Simulation summary

crystal  space group  theory  result
Na4GaCl5  C2/m  r2SCAN+SOC  r²SCAN energy gap with spin-orbit interaction 4.01 eV
Ag5ClF4  I4/m, tetragonal  DFT-r2SCAN  Ag–F nearest-neighbor distance 2.37 angstrom; Ag–Cl nearest-neighbor distance 2.54 angstrom